Calculated properties

Compound & Space group & System & observed & Method & Result \\
\hline
ZrTiO4 & I-4m2 & (100) surface, 7.8 Å film & - & GGA-PBEsol & IP 6.9 eV \\
(001) YNbO$_4$ surface & P2/c, No. 13 & 7.9 Å thick & - & GGA-PBEsol & IP 7.2 eV \\
(010) CsInSe$_3$ surface & P2$_1$/c, No. 14 & 11.8 Å thick & - & GGA-PBEsol & calculated E$_g$^dir 1.627 eV \\
Sb$_2$Se$_3$ & Pnma, No. 62 & - & - & RPBE+D3 & hole effective mass (harmonic mean over directions) 0.416 m_0 \\
ScGaY$_2$N$_4$ & Pm, No. 6 & - & - & r2SCAN meta-GGA & mean atomic volume 15 Å^3/atom \\
(010) Ti$_3$MoN$_2$ surface & Imm2, No. 44 & 6.2 Å thick & - & r2SCAN meta-GGA & nearest-neighbor distance averaged over all atoms 2.014 Å; height difference between the highest and lowest nuclei in the film 4.401 Å; min. internuclear distance 1.945 Å \\
zinc-blende GaSb & F-43m & - & shear modulus = 34 GPa (polycrystal, 298 K), Young's modulus = 85 GPa (polycrystal, 298 K), C11 = 87 GPa (single crystal), C12 = 40.4 GPa (cubic, 298 K), C44 = 42 GPa (single crystal), Poisson's ratio = 0.31 (zincblende) & PET-MAD-S 1.6 (machine-learned potential) & Voigt–Reuss–Hill shear modulus 28.73 GPa; Young's modulus E in the Hill approximation 72.00 GPa; second-order elastic constant C$_{11}$ 74.47 GPa; second-order elastic constant C$_{12}$ 35.65 GPa; second-order elastic constant C$_{44}$ 37.38 GPa; isotropic Poisson ratio (VRH) 0.253 \\
CaZrO3 & P3m1 & (11-20) surface, 3.5 Å film & - & GGA-PBE & specific surface energy 0.9 J m⁻² \\